Simulation summary

DFT (r2SCAN) predicts that rhombohedral LiIrF6 (R-3, #148) has a m_e* (DOS) of 19 mₑ, a conduction band effective density of states N_c at room temperature of 2.1e+21 cm^-3, an energy separation to the next conduction band of the same spin of 0.00 eV, a hole effective mass m_h* of 27 mₑ, a valence-band density-of-states effective mass of 15 mₑ and an effective density of states at the valence band edge at room temperature of 1.4e+21 cm^-3.

DFT (r2SCAN) gives monoclinic Ni3ZnSi5 (C2/c, #15) a computed VBM–CBM gap of 0.0 eV.

r2SCAN+rVV10 predicts that Y4RhTeSe2 (P2/m) has an average QTAIM atomic volume of Y of 16.2 Å3, an average QTAIM atomic volume of Rh of 33.9 Å3, an average QTAIM atomic volume of Te of 37.8 Å3 and an average QTAIM atomic volume of Se of 33.1 Å3.

r2SCAN + spin-orbit coupling gives orthorhombic RbCu3Sc2S5 (Cmcm, #63) an E_g (r2SCAN+SOC) of 1.29 eV.

DFT (r2SCAN) gives rhombohedral LaY2Cu2Al7 (R-3m, #166) a ratio of absorption cross-section to particle volume for a small sphere suspended in water at wavelengths of 400 to 700 nm of 12 μm²/μm³ and a ratio of absorption cross-section to particle volume for a small sphere suspended in water at wavelengths of 700 to 1350 nm of 3.8 μm²/μm³.

DFT (r2SCAN) predicts that cubic Yb4Os7Ge6 (Im-3m, #229) has a ΔH_f of -0.3 eV per atom.

DFT (r2SCAN) gives rhombohedral RaTcF6 (R-3m, #166) a splitting between the top valence band and the next same-spin band of 0.09 eV.

DFT (r2SCAN) gives La8IrCu2 (C2/m) an interband part of Im ε(ω) at a photon energy of 3 eV of 11 and an interband part of Im ε(ω) at a photon energy of 5 eV of 5.6.

DFT (r2SCAN) gives tetragonal La2Cu4ZnGa3 (P-4m2, #115) a computed VBM–CBM gap of 0.0 eV.

r2SCAN+rVV10 predicts that triclinic C14H13ClCuN2O6 (P-1, #2) has an average QTAIM atomic volume of N of 12.3 Å3, an average QTAIM atomic volume of H of 4.9 Å3, an average QTAIM atomic volume of Cu of 11.5 Å3, an average QTAIM atomic volume of C of 8.8 Å3, an average QTAIM atomic volume of O of 16.1 Å3 and an average QTAIM atomic volume of Cl of 32.3 Å3.

DFT (r2SCAN) gives monoclinic Ti3Ga2Al (C2/c, #15) a worst-axis resistivity scaling figure of merit ρ_0 × λ of 36.5 ×10⁻¹⁶ Ω m².

r2SCAN+U gives RbBe2VF8 (R-3) an opposite-spin valence band edge below the VBM of 2.34 eV and a spin splitting between the conduction band edges of 1.28 eV.